Computed values

CsK2Ag3Bi2 [R-3m] / r2SCAN+rVV10 / unsigned quadrupole coupling constant (QCC) of Bi 225 MHz / highest-frequency Bi NQR line 37.5 MHz
C20H20CoN2O8 [P-1] / r2SCAN+rVV10 / unsigned quadrupole coupling constant (QCC) of Co 133 MHz / highest-frequency Co NQR line 27.0 MHz
ordered Rb0.5Li0.5GaBr4 [#148] / r2SCAN+rVV10 / unsigned quadrupole coupling constant (QCC) of Li 0.0090 MHz / highest-frequency Li NQR line 0.0045 MHz / EFG tensor eigenvalue V_zz for Ga -0.31 ×10²¹ V/m² / asymmetry parameter η of the Ga EFG tensor 0.00 / unsigned quadrupole coupling constant (QCC) of Ga 1.29 MHz / highest-frequency Ga NQR line 0.644 MHz
Sc4NiPt2Zn [R-3m] / r2SCAN meta-GGA / unsigned quadrupole coupling constant (QCC) of Zn 1.43 MHz / highest-frequency Zn NQR line 0.428 MHz
BaMnPoO6 [P312] / r2SCAN meta-GGA / unsigned quadrupole coupling constant (QCC) of Mn 4.00 MHz / highest-frequency Mn NQR line 1.20 MHz / EFG tensor eigenvalue V_zz for Po 9.78 ×10²¹ V/m² / asymmetry parameter η of the Po EFG tensor 0.05 / EFG tensor eigenvalue V_zz for O 9.78 ×10²¹ V/m² / asymmetry parameter η of the O EFG tensor 0.85
BaPd3In2 [P6/mmm] / r2SCAN meta-GGA / unsigned quadrupole coupling constant (QCC) of Pd 86.3 MHz / highest-frequency Pd NQR line 23.5 MHz / EFG tensor eigenvalue V_zz for In -12.2 ×10²¹ V/m² / asymmetry parameter η of the In EFG tensor 0.00 / unsigned quadrupole coupling constant (QCC) of In 229 MHz / highest-frequency In NQR line 38.1 MHz
Ba4OF6 [P42/nmc] / r2SCAN meta-GGA / unsigned quadrupole coupling constant (QCC) of O 0.931 MHz / highest-frequency O NQR line 0.279 MHz
BaRh3Ge2 [#74] / r2SCAN meta-GGA / unsigned quadrupole coupling constant (QCC) of Ge 37.1 MHz / highest-frequency Ge NQR line 5.97 MHz